We ran the study of a defect in HSE06 (with r2SCAN's lattice and size correction) on interstitial H in Cu2HgSnTeS3 in Cm and found that its H⁺ interstitial formation energy at the valence band edge with respect to gas-phase H$_2$ (HSE06 hybrid functional) is 0.81 eV.